Cu (Fm3̄m), W_Cu-C_i pair, supercell size: 108 sites / r²SCAN (remark: not checked against measurements; only an order of magnitude, with no vibrational entropy) / log10 of the equilibrium association constant K = [XY]/([X][Y]) in dilute solution at 100 °C (pair and free-solute concentrations per host atom): 17.4 / log10 of the equilibrium association constant K = [XY]/([X][Y]) in dilute solution at 400 °C (pair and free-solute concentrations per host atom): 10.0